r2SCAN gives zinc at the coincidence-lattice interface of rhodium (111) with the nitrogen-terminated (111) face of TiN (most stable solute position, Γ = 1/1.00 atoms/nm², 16:13 interface supercell, twisted by 13.9°, TiN lattice strained -0.4% and -0.4%) (remark: an idealized interface, with no sites tried inside the TiN) a nearest N neighbor distance of the Zn solute of 2.31 Å, a nearest Rh neighbor distance of the Zn solute of 2.58 Å, a net Bader charge of the Zn solute of 0.68 e and a V_Vor(Zn solute) of 13.0 Å3.